Calculated properties

The hafnium–calcium complex (HfAl–CaAl) in aluminum nitride (charge -1, spin 1/2, about C1 symmetry, nucleus: Al with 4 N at 1.89 to 1.92 Å, 2.99 Å from the atom with the most spin) was studied in PBEsol on HSE06 geometries (remark: the isotropic part lacks core polarization), where its isotropic ²⁷Al HFCC equals 27.4 MHz and its axial part b of the aluminum-27 hyperfine interaction (A∥ = A_iso + 2b) equals 6.32 MHz.
An ordered monolayer of the alcohol C12H26O (R-OH → RO* + H*, R = dodecyl, H* on a surface anion) on bare RuO2(110) (2.55 molecules per nm², 1 per cell) was studied in rev-vdW-DF2 (remark: this kind of calculation missed its lab check; r2SCAN+rVV10's magnetism here may be an artefact; such tilts were far too large; without spin, though the layer may be magnetic), where its chain tilt θt away from the perpendicular to the surface equals 64 deg.
Within r2SCAN+rVV10, the etch step *GaF + HCl(g) → *GaF-Cl + H (on 1 N) (HCl splitting its H-Cl bond) on GaN(10-10) with all outermost Ga and N atoms singly capped by F and H respectively (0.99 nm² surface cell) (remark: not checked against measurements) is found to have a binding energy of the reactant to the surface (negative if bound) of -0.48 eV and an energy change on forming the product from the separated reactants of 0.18 eV.
Within r2SCAN+rVV10//rev-vdW-DF2, CH3CH adsorbed on Al/Cu-terminated η2-CuAl(001) (axes b < c < a) (remark: the same calculation in rev-vdW-DF2 missed its lab check) is found to have a formation energy with CH4(g) and H2(g) as reference states of 1.69 eV.
Within HSE06 on r2SCAN+rVV10 geometries, boron- and gadolinium-codoped wurtzite AlN, with 4.17% and 4.17% of cation sites occupied, respectively (fully relaxed, one Al44B2Gd2N48 SQS, uniform switching through the layered hexagonal (P6_3/mmc) structure) (remark: 4f levels left out) is found to have a calculated band gap (at the transition state) of 3.98 eV.
Within transition-state theory on HSE06-D3(BJ)//r2SCAN+rVV10, the reaction O-H* + SiCl4 → O-SiCl3* + HCl (first ligand exchange) on chlorinated alpha-Al2O3(0001), terminal Cl at 5.1 per nm² and bridging OH at 5.1 per nm² (1.37 nm² supercell) (remark: r2SCAN+rVV10 missed its lab check on barriers) is found to have a log10(kf/s⁻¹) at 300 °C starting from the adsorbed pre-reaction complex of -15.3 and a log10(kf/s⁻¹) at 400 °C starting from the adsorbed pre-reaction complex of -11.4.
Within r2SCAN+rVV10, the reaction In(CH3)3(g) → In(CH3)2* + CH3* (dissociative adsorption; In(CH3)2 goes to the As atom and CH3 to the In atom) at two bonded surface atoms (bare In and bare As) on clean InAs(110) (1.57 nm² cell) is found to have a zero-point energy correction to the adsorption energy before reaction of 0.04 eV and a zero-point vibrational contribution to the energy of reaction, with the separated reactants as the zero of energy and the product as the final state of 0.05 eV.
Within G0W0@ωB97X-D3(BJ)//ωB97X-D3(BJ), gaseous In(hfac) (name: (hexafluoroacetylacetonato)indium) is found to have an IE of occupied level 1, numbered from the top with degenerate levels merged of 9.8 eV.
W self-diffusion along the Σ9 (221)[1-10] symmetric tilt grain boundary in bcc W was studied in GGA-PBEsol (remark: the same calculation in r2SCAN missed its lab check), where its Em of the W vacancy along [1-10] equals 0.81 eV and its Em of the W vacancy along [11-4] equals 1.91 eV.
Within r2SCAN+rVV10//rev-vdW-DF2, the Al(C2H5)3* → Al(C2H5)2* + C2H5* step on Al-terminated Al3Ta(110) already holding 2.9 N(CH3)2* per nm² (surface cell area 1.4 nm²) (remark: the same calculation in rev-vdW-DF2 missed its lab check on clean surfaces' barriers; the layer rearranges into a higher form than its reference, and a lower one may exist; any barrier to entering the layer is left out) is found to have a transition-state energy relative to the gas-phase reactant of -0.62 eV.
Within r2SCAN+rVV10, NF3 adsorbed on Si(110)-(1×1)-H with monolayer H termination of the top Si atoms (undissociated, 0.80 molecules/nm²) (remark: at best metastable, as a reacted form is lower in r2SCAN+rVV10) is found to have a deformation energy of the surface of 0.00 eV, a molecular deformation energy on adsorption of 0.00 eV, an interaction energy between the deformed adsorbate and the deformed surface of -0.15 eV, an adsorption energy contribution from nonlocal vdW correlation of -0.10 eV, a zero-point energy change upon adsorption (ΔZPE) of 0.01 eV and a largest harmonic wavenumber of the adsorbed species of 1039 cm^-1.
Si2Cl6 on the Co/Si-terminated (100) surface of CoSi at an initial CO coverage of 3.4 nm⁻² (surface cell area 1.17 nm²) was studied in RPBE//rev-vdW-DF2 (remark: the same calculation in rev-vdW-DF2 missed its lab check on clean surfaces), where its energy of adsorption (negative = exothermic) equals 1.12 eV.
The reaction Pb* + 2 F* + Zn(C2H5)2(g) → Pb vacancy + PbF(C2H5)(g) + ZnF(C2H5)(g) at a top Pb atom (originally bonded to 7 F) on β-PbF2 (111) surface (1.35 nm² surface cell) was studied in rev-vdW-DF2//r2SCAN+rVV10 (remark: r2SCAN+rVV10 missed its lab check on which materials etch; may include a rearrangement of the surface; the vacancy's form may be peculiar to r2SCAN+rVV10), where its overall reaction energy per atom removed equals 3.66 eV.
wurtzite ZnO containing 8.33 at.% beryllium relative to total cations (uniform switching path through layered-hexagonal, (0001) film, ε_biax = -2%, one quasirandom Zn44Be4O48 cell) was studied in r2SCAN+rVV10 (remark: not checked against measurements), where its ΔEsw (switching barrier) equals 332.5 meV per formula unit, its energy offset of the reversed-polarization state from the starting state, without dopant migration equals 0.1 meV per formula unit and its spontaneous polarization Ps (half the switched charge along c) equals 96.8 μC/cm².
Within RPBE, Si diffusion along the Σ3 (111)[1-10] symmetric tilt grain boundary in fcc Cu (remark: the same calculation in r2SCAN missed its lab check) is found to have an Em(Si_Cu–V_Cu) along [1-10] of 0.62 eV and an Em(Si_Cu–V_Cu) along [11-2] of 0.62 eV.
Bi-doped ZnO (P63mc, 6.25% of Zn sites substituted, 2.6×10²¹ cm⁻³) (periodic charge-neutral doping, pristine r2SCAN lattice constants, SOC not included) was studied in r²SCAN (remark: not checked against measurements), where its dopant-induced energy shift of the lowest-lying state split from the valence-band edge equals -0.573 eV, its spectral weight of the lowest sublevel of the split valence band edge equals 10 %, its dopant-induced energy shift of the second-lowest-lying state split from the valence-band edge equals 0.051 eV and its weight of the second-lowest split VBM level in the spectral function equals 76 %.
SiCl(CH3)3 + OH → SiCl(CH2)(CH3)2 + H2O (abstraction, gas phase) was studied in r2SCAN-D4//ωB97X-D3(BJ), where its enthalpy of reaction at 298 K equals -70.7 kJ/mol.
Within ωB97M-V/C-PCM//B3LYP-D4, the aqueous reaction H3PO4 + Si(SiH3)(OSiH3)3 → Si(SiH3)(OSiH3)2(OP(O)(OH)2) + SiH3(OH) (undissociated molecules at 1 mol/L in pure water, no explicit solvent) (remark: checked against only a few measurements) is found to have a free energy of reaction ΔGr (T = 25 °C) of 17.2 kJ/mol.
Within PW6B95-D3(BJ)//ωB97X-D3(BJ), the protolysis of Al(CH3CH(CH3)O)(CH3)2 by PH3 in the gas phase, giving Al(CH3CH(CH3)O)(CH3)(PH2) and CH4 (remark: the same calculation in ωB97M-V missed its lab check on activation energies) is found to have a ΔH‡(298 K) relative to separated reactants on the singlet surface of 93.3 kJ/mol.
Within rev-vdW-DF2, the band of the Mo-Cl stretch of Cl bonded to Mo (one mode per cell) at the reacting site before the step O-MoCl3(OH)* + H2O → O-MoCl2(OH)2* + HCl (earlier: MoCl5 binds at O-H and loses Cl as HCl, then H2O replaces the grafted group's Cl with OH, releasing HCl) on SiO2(101) (α-cristobalite, 4.9 single silanols/nm²) (cell area 1.6 nm²) (remark: not checked against measurements; less sure, as it couples to atoms that were held) is found to have an infrared intensity I⊥ (per cell, field perpendicular to the surface plane) of 41 km/mol.
Within GGA-PBEsol, the band of the antisymmetric C-H stretch of CH3 bonded to N (the 3rd highest in wavenumber of 3 such; 2 modes per cell) at the reacting site after the step Ti(NMe2)4 → Ti(NMe2)3* + NMe2* on bare Ir(111) (1.0 nm² cell) (remark: such values missed their lab check in r2SCAN+rVV10; the product may have lower forms) is found to have an ω_harm (intensity-weighted mean) of 2892 cm^-1.
Within ωB97M-V/SMD//B3LYP-D4, the 1st TS of Hf-O scission in HfO2 wet etching (etchant HF, water solvent, cluster model Hf(OH)3-OHf(OH)3) (6 further explicit waters, etchant at 1 mol/L, a path on which the metal first binds the new group; at this point: Hf-F forms) is found to have a Hf-O WBO (bond to leaving group) of 0.44, a charge of the central Hf in Knizia's intrinsic atomic orbital scheme of 1.74 e, a q_IAO(leaving O) of -0.80 e and a bond order (Wiberg) of the nascent Hf–F bond of 0.10.
Within binary-encounter-Bethe (BEB) theory on G0W0 levels//ωB97X-D3(BJ), gaseous Co(acac)2 (name: bis(acetylacetonato)cobalt) (remark: not checked against measurements) is found to have an electron-impact total ionization cross section (TICS) at 70 eV of 34.6 Å², an electron-impact total ionization cross section (TICS) at 100 eV of 34.6 Å², an electron-impact total ionization cross section (TICS) at 200 eV of 28.9 Å², an electron-impact total ionization cross section (TICS) at 500 eV of 17.8 Å² and an electron-impact total ionization cross section (TICS) at 1000 eV of 11.0 Å².
Ru(Me-amd)2(CO)2 adsorbed on Ru/Si-terminated CsCl-type RuSi(110) (Me-amd: N,N'-dimethylacetamidinate) was studied in detailed balance with unit sticking on optB88-vdW//rev-vdW-DF2 (remark: the same calculation in rev-vdW-DF2 missed its lab check on binding energies), where its log10(kd/s⁻¹) for desorption at 300 °C equals 10.5 and its log10(kd/s⁻¹) for desorption at 400 °C equals 12.2.
Within optB88-vdW//rev-vdW-DF2, the reaction 5 Ti(N(CH3)2)2Cl2(g) + 19 SiH2Cl2(g) → Ti5Si3(s) + 16 SiHCl3(g) + 10 CH3NCH2(g) + 16 H2(g) (remark: this method missed its lab check, putting depositions too far uphill) is found to have a reaction energy from total electronic energies of 16.83 eV, a thermodynamic driving force as ΔG of reaction at 200 °C, each gas at 1 bar of 4.79 eV, a thermodynamic driving force as ΔG of reaction at 300 °C, each gas at 1 bar of 2.75 eV and a thermodynamic driving force as ΔG of reaction at 400 °C, each gas at 1 bar of 0.66 eV.
The vacancy–calcium complex (VO–CaGa) in monoclinic gallium(III) oxide (charge state +1, at the 4-fold O-coordinated Ga site (Ga–O 1.84–1.87 Å), the 3-fold Ga-coordinated O site (1.84–1.94 Å) and the 6-fold O-coordinated Ga site (1.94–2.07 Å)) was studied in r²SCAN, where its atoms-in-molecules (AIM) charge of one gallium atom 3.2 Å from the defect's center equals 1.92 e, its atoms-in-molecules (AIM) charge of one oxygen atom 3.5 Å from the defect's center equals -1.31 e, its atoms-in-molecules (AIM) charge of one oxygen atom 3.7 Å from the defect's center equals -1.33 e, its mean QTAIM charge q(O) of 2 atoms 3.8 Å from the centre of the defect equals -1.32 e, its atoms-in-molecules (AIM) charge of one oxygen atom 3.9 Å from the defect's center equals -1.31 e and its atoms-in-molecules (AIM) charge of one oxygen atom 4.2 Å from the defect's center equals -1.31 e.
Within ωB97M-V//ωB97X-D3(BJ), gaseous Co(iPr-amd)2⁺ (triplet, cation of: bis(N,N'-diisopropylacetamidinato)cobalt) is found to have an Eel(quintet) − Eel(triplet) of 0.18 eV.
Within r²SCAN, an O atom (bonded to 4 In and 1 Zn; 3.16 Å from the defect) at an O vacancy holding one H (charge +1; as H on metal; the missing O was bonded to 2 In, 1 Ga and 1 Zn; nearest metals Ga at 1.9 Å, Zn at 2.1 Å, In at 2.3 Å, In at 2.7 Å and In at 3.2 Å) in amorphous indium gallium zinc oxide with an atomic ratio of In:Ga:Zn = 3:2:1 (remark: not checked against measurements; a learned potential made the glass; without the cell's charged background, about 0.2 eV higher per unit of positive charge; with the core hole its sign may differ) is found to have an O 1s binding energy shift without final-state effects, relative to the O average in the defect-free film of 0.22 eV and an O 1s binding energy shift in the initial-state approximation, relative to the same atom without the defect of 0.04 eV.
Hafnium incorporated on the germanium sublattice (HfGe) in alpha-quartz germania (charge +1, spin 1/2, about C1 symmetry, nucleus: Ge with 4 O at 1.72 to 1.74 Å, 4.33 Å from the atom with the most spin) was studied in PBEsol on HSE06 geometries, where its site spin magnetisation (Voronoi-cell integration) equals -0.001 electrons.
2H-phase WS2 (P63/mmc) with 1% Cl-for-S substitution (dopant concentration 3.7×10²⁰ cm⁻³) (bulk layered host, neutral dopants in periodic supercell geometry, lattice held at undoped r2SCAN+rVV10 values, site sym. m, w/o SOC) was studied in r2SCAN on r2SCAN+rVV10 geometries (remark: not checked against measurements; another form is close in energy, and other methods may prefer it), where its VBM shift upon doping, with host-core alignment equals -0.008 eV, its retained spectral weight at the valence band maximum (VBM) equals 99 %, its projection of the VBM state onto Cl equals 0.1 %, its VBM spin splitting (minority − majority) equals 0.009 eV, its change in CBM energy due to doping, with the host atom cores as reference equals -0.031 eV and its fraction of spectral weight preserved at the conduction band edge equals 80 %.
Within RPBE//r2SCAN+rVV10, the etch step F2(g) → 2 F (each on 1 C) (F2 breaking its F-F bond) on clean C(100)-(2×1) diamond with symmetric dimers (1.01 nm² surface cell) (remark: not checked against measurements; its electronic state is in doubt; r2SCAN+rVV10's magnetism here may be an artefact) is found to have an energy change on forming the product from the separated reactants of -6.24 eV.
a single Al atom adsorbed on the Rh(111) surface at a biaxial tensile strain of 3% was studied in GGA-PBEsol, where its shortest adatom–Rh bond length at the saddle point of the hop with the lowest activation energy equals 2.33 Å, its saddle-point height over the outermost atom of the clean surface, lowest-energy hopping path equals 1.76 Å, its Bader charge at the saddle point of the lowest-barrier hop equals 1.16 e and its absolute Hirshfeld spin moment of the adatom at the saddle point of the easiest hop equals 0.00 Bohr magnetons.